Computed values

According to DFT-PBEsol, Sc2Zn3Si (#69) has a mean density of states in a window of roughly ±0.4 eV centred on E_F of 0.545 states/eV per atom.
At the vdW-DF-cx+U level, Li2MnTeO6 (C2) shows a max. atomic spin moment m_s of 3.091 Bohr magnetons.
At the BEEF-vdW level, Zn substituting for In (8-fold site) in La9Ru4In5 (I4/mmm) (1 in 10) (remark: doubtful: it includes the strain energy of another functional's geometry) shows a substitutional energy of 0.5 eV.
According to DFT-PBEsol, MgCo4Ga3(11-20) surface (#166) (slab thickness = 6.1 Å) has a mean density of states in a window of roughly ±0.2 eV centred on E_F of 1.141 states/eV per atom, a spin polarization near the Fermi level of -52.07 % and a max. atomic spin moment m_s of 0.541 Bohr magnetons.
According to DFT-PBEsol, Na2AgPO4 (#121) has a reciprocal of the direction-averaged inverse hole effective mass of 1.740 m0, a Hill-averaged shear modulus G_H of 21.37 GPa, an aggregate Young's modulus Y (VRH) of 57.94 GPa, a second-order elastic constant C11 of 94.62 GPa and a second-order elastic constant C12 of 64.82 GPa.
According to EV93, a Ga_Al center in YMnAlS4 (#74) (substitution level 1/4) (remark: not the ground state) has a cell spin magnetic moment of 19.96 Bohr magnetons and a max. atomic spin moment m_s of 4.366 Bohr magnetons.
At the r2SCAN+rVV10 level, a neutral Pd_Mn center in HfMnPd6 (#123) (relative to the pure elements, supercell of 32 atoms) shows an E_form of 1.5 eV.
According to DFT-PBEsol, Sr3CaPd4P4 (#25) has a ΔE_f of -1.0 eV atom⁻¹.
At the DFT-r2SCAN level, TaNi2P2(11-20) surface (#164) (slab thickness = 14.6 Å) shows a surface energy per unit area of 1.6 J m-2.
According to DFT-PBEsol, Sc6RhAs2(10-10) surface (#189) (slab thickness = 12.7 Å) has a surface energy per unit area of 1.1 J m-2.
According to DFT-PBEsol, Ag4TeSe5(110) surface (#87) (slab thickness = 12.3 Å) has a calculated energy gap of 0.0 eV.
According to DFT-r2SCAN, Zn2Sn2PBi2Sb (#1) has a mean density of states in a window of roughly ±0.4 eV centred on E_F of 0.053 states/eV per atom.